Within TM, Cu2Ge (space group P-62m) (remark: doubtful: it includes the strain energy of another functional's geometry) is found to have an E − E(Fm-3m) of -40.90 meV atom⁻¹.
Ca2Rh (space group I4/mmm) was studied in RPA@r²SCAN, where its E − E(Fm-3m) equals -67.99 meV atom⁻¹.